Computed values

Crystal & Symmetry & Theory & Result \\
\hline
ordered Ba$_{0.5}$Ca$_{0.5}$Au$_{2}$In & No. 166 & DFT-r2SCAN & shear modulus G 19.6 GPa; elastic modulus 52.1 GPa; lateral contraction ratio ν 0.33; mass density 9.92 g/cm^3; bulk modulus of elasticity 42.8 GPa; universal anisotropy index (5G_V/G$_{R}$ + K$_{V}$/K$_{R}$ − 6) 1.2 \\
K$_{6}$O$_{6}$Pa & R$\bar{3}$ & DFT-r2SCAN & volume 19 Å3/atom \\
Na$_{4}$Np$_{3}$S$_{8}$V & R$\bar{3}$m & DFT-r2SCAN & barycentre of the filled part of the S 3p band referenced to the Fermi energy -3.18 eV \\
HgTiMoO6 & P3 & DFT-HSE06 & theoretical direct gap E$_{g}$^dir 3.30 eV; bandgap calculated with spin–orbit coupling (SOC) 2.98 eV; theoretical smallest direct gap including spin–orbit coupling (SOC) 3.25 eV \\
Al$_{2}$CuIr$_{2}$NiTi$_{2}$ & P$\bar{4}$m2 & DFT-r2SCAN & E$_{f}$ -0.8 eV per atom \\
Cl$_{4}$F$_{2}$K$_{2}$Mo & P$\bar{1}$ & r2SCAN+U & electron effective mass 7.00 m_0 \\
CuPdY & P$\bar{6}$m2 & DFT-r2SCAN & Y-4d N(E$_{F}$) per eV per Y atom 0.87; Pd-4d N(E$_{F}$) per eV per Pd atom 0.16; Cu-3d N(E$_{F}$) per eV per Cu atom 0.079 \\
Cl$_{5}$FK$_{6}$ & C2/m & r2SCAN+rVV10 & electron effective mass 0.47 m_0 \\
C10H8N6Se2Zn & Cmce & r2SCAN+SOC & spin splitting ΔE$_{VB}$ 0.00 meV; linear-in-k valence-band spin-splitting parameter 0.00 eV Å; conduction band spin-splitting energy 0.00 meV; conduction-band spin-splitting constant α 0.00 eV Å \\
C$_{6}$H$_{6}$N$_{9}$Na$_{3}$O$_{3}$ & P$\bar{6}$2c & r2SCAN+rVV10 & m*$_{DOS}$ (electrons) 15 m_0; effective density of states at the conduction band edge at 300 K 1.5e+21 per cm³; energy separation between the two lowest conduction bands 0.00 eV; m$_{h}$ 13 m_0; density-of-states mass m$_{d}$* for holes 13 m_0; effective valence band density of states (300 K) 1.1e+21 per cm³ \\
C$_{27}$H$_{26}$O$_{5}$S & P1 & r2SCAN+rVV10 & average net Bader charge per C atom 0.15 e; average net Bader charge per H atom 0.05 e; average net Bader charge per O atom -1.11 e; average net Bader charge per S atom 0.02 e \\
EuK$_{2}$O$_{7}$Ta$_{2}$ & I4/mmm & DFT-r2SCAN & shortest Ta–O bond length 1.85 Å; shortest K–O bond length 2.72 Å; shortest Eu–O bond length 2.74 Å \\
LaSe$_{3}$Zr & Cmcm & r2SCAN+rVV10 & reflectivity at 450 nm 35 %; reflectivity at 550 nm 26 %; reflectivity at 633 nm 21 %; reflectivity at 650 nm 21 % \\
NbPd$_{2}$V & P4/mmm & DFT-r2SCAN & reflectivity at 450 nm 53 %; reflectivity at 550 nm 58 %; reflectivity at 633 nm 63 %; reflectivity at 650 nm 63 % \\
Ga$_{2}$Mo$_{3}$Ti$_{3}$ & R32 & DFT-r2SCAN & Ga 4p electron count per atom (filled states) 2.5; barycentre of the filled part of the Ga 4p band referenced to the Fermi energy -2.75 eV \\
Lu2CI2 & P-3m1 & r2SCAN+rVV10 & bulk/shear modulus ratio 1.61; longitudinal wave velocity 3.07 km/s; sound velocity v$_{T}$ (shear mode) 1.79 km/s; average acoustic velocity 1.99 km/s; Debye characteristic temperature 202 K; κ$_{ph}$,min 0.43 W/m-K \\
HfZr2C3 & C2/m & DFT-r2SCAN & single-crystal elastic constant C11 470 GPa; single-crystal elastic constant C12 115 GPa; single-crystal elastic constant C13 120 GPa; single-crystal elastic constant C22 471 GPa; single-crystal elastic constant C23 121 GPa; single-crystal elastic constant C33 466 GPa \\
Na2Ba4Tc2O11 & Amm2 & DFT-HSE06 & maximum absolute site-projected moment within Tc spheres 0.51 Bohr magnetons \\
H$_{2}$SSr$_{2}$ & P$\bar{3}$m1 & DFT-r2SCAN & shortest Sr–H bond length 2.52 Å; shortest Sr–S bond length 3.00 Å \\
CuF$_{9}$K$_{3}$Ni$_{2}$ & C2/m & DFT-HSE06 & theoretical direct gap E$_{g}$^dir 4.38 eV \\
Au$_{2}$GaLa & P6$_{3}$/mmc & DFT-r2SCAN & DOS at the Fermi level 0.61 per eV per atom \\
C18H22N2O4 & P-1 & r2SCAN+rVV10 & ΔE(VB1–VB2) 0.01 eV \\
C4H5N2SCl & Cmcm & r2SCAN+rVV10 & b-axis hole effective mass 1.6 m_0; m*$_{h}$,∥c 4.3 m_0; hole effective mass along a 7.3 m_0 \\
AgBZr & Cmcm & DFT-r2SCAN & electric field gradient V$_{zz}$ at Zr 3.06 ×10²¹ V/m²; (V$_{xx}$ − V$_{yy}$)/V$_{zz}$ at the Zr site 0.62; Zr quadrupolar coupling constant C$_{Q}$ (absolute value) 13.0 MHz; highest Zr NQR frequency 3.67 MHz; electric field gradient V$_{zz}$ at Ag -0.65 ×10²¹ V/m²; (V$_{xx}$ − V$_{yy}$)/V$_{zz}$ at the Ag site 0.95 \\
Ag$_{2}$Al$_{5}$Ca & Immm & DFT-r2SCAN & Ca-3d N(E$_{F}$) per eV per Ca atom 0.21; Ag-4d N(E$_{F}$) per eV per Ag atom 0.043; Al-3p N(E$_{F}$) per eV per Al atom 0.25 \\
MgMn$_{2}$O$_{6}$Zn & R3 & r2SCAN+U & electric field gradient V$_{zz}$ at Mg 0.40 ×10²¹ V/m²; (V$_{xx}$ − V$_{yy}$)/V$_{zz}$ at the Mg site 0.00; Mg quadrupolar coupling constant C$_{Q}$ (absolute value) 1.94 MHz; highest Mg NQR frequency 0.582 MHz; electric field gradient V$_{zz}$ at Zn 3.26 ×10²¹ V/m²; (V$_{xx}$ − V$_{yy}$)/V$_{zz}$ at the Zn site 0.00 \\
CuInPdPt & Pmmm & DFT-r2SCAN & Drude plasma frequency 5.11 eV; root-mean-square Fermi velocity 8.47 ×10⁵ m/s; ρλ 17.1 ×10⁻¹⁶ Ω m²; lowest plasma frequency ω$_{p}$ 4.21 eV; maximum plasma frequency 6.23 eV; ρ$_{0λ}$ along the best axis 11.9 ×10⁻¹⁶ Ω m² \\
C$_{24}$H$_{18}$Cl$_{2}$N$_{2}$PdS$_{2}$ & P$\bar{1}$ & r2SCAN+rVV10 & electron effective mass along a direction 8° from [1$\bar{1}$$\bar{1}$] 6.1 m_0; electron effective mass along a direction 15° from [01$\bar{1}$] 7.5 m_0; electron effective mass along a direction 17° from [101] 41 m_0 \\
Hf5TiN5 & C2/m & DFT-r2SCAN & L* (CIELAB colour) 77; CIE a* 4; CIELAB yellow-blue coordinate b* -1; chroma C* 4 \\
AuMgSr & P$\bar{6}$2m & DFT-r2SCAN & electric field gradient V$_{zz}$ at Sr -2.26 ×10²¹ V/m²; (V$_{xx}$ − V$_{yy}$)/V$_{zz}$ at the Sr site 0.84; Sr quadrupolar coupling constant C$_{Q}$ (absolute value) 16.7 MHz; highest Sr NQR frequency 2.61 MHz; electric field gradient V$_{zz}$ at Mg 0.88 ×10²¹ V/m²; (V$_{xx}$ − V$_{yy}$)/V$_{zz}$ at the Mg site 0.53 \\
Ca$_{4}$MgPd$_{5}$ & P4/mmm & DFT-r2SCAN & unscreened Drude plasma energy 4.92 eV; minimum principal-axis bare plasma energy ħω_p,min 4.60 eV; lowest volume plasmon energy E$_{p}$ 9.45 eV; localised surface plasmon Q factor (−ε$_{1}$/ε$_{2}$) for 633 nm light 1.4; solar absorptance of an opaque sample 29 %; T$_{vis}$ of a 10 nm film 48 % \\
LaZrTiIr2 & I-4m2 & DFT-r2SCAN & electric field gradient V$_{zz}$ at La 8.00 ×10²¹ V/m²; (V$_{xx}$ − V$_{yy}$)/V$_{zz}$ at the La site 0.00; La quadrupolar coupling constant C$_{Q}$ (absolute value) 39.8 MHz; highest La NQR frequency 8.54 MHz; electric field gradient V$_{zz}$ at Zr 9.97 ×10²¹ V/m²; (V$_{xx}$ − V$_{yy}$)/V$_{zz}$ at the Zr site 0.00 \\